Simulation summary

Compound	Symmetry	Case	observed	Theory	Total magnetic moment per atom [μ_B/atom]
Mg4VN4	#215	biaxially strained by +2.4% in the (110) plane, cell otherwise fixed	-	optB88-vdW	0.11
CoFe	#166	-	CoFe (Pm-3m): saturation moment per atom = 2.5 μB (0 K)	r2SCAN	2.23
Ni3Pt	#166	fixed Ni3Fe cell	unstrained Ni0.75Pt0.25 (alloy): saturation moment per atom = 0.44 μB	PBEsol	0.50
cubic RbNiF3	Pm-3m	-	RbNiF3 (6H, P63/mmc): saturation moment per atom = 0.152 μB	PBE+U	0.00
Fe	#229	biaxial ε∥ = -0.8%, (001) plane	unstrained Fe (Im-3m): saturation moment per atom = 2.2 μB (bulk)	PBEsol	2.04
ZnMn2Te3	#164	-	-	r2SCAN	0.00
FeMnGe	#194	-	-	PW91	1.49
V3GeS4O	#187	-	-	PBEsol	0.72
NbMn2	#194	FM ordering	-	PBEsol	0.17
PbCaRu2O6	#121	-	-	PBEsol	0.28
MnPdAs	#189	-	-	LAK	1.36
LaAs2FeO6	#146	fixed LaSb2FeO6 cell	-	PBE	0.50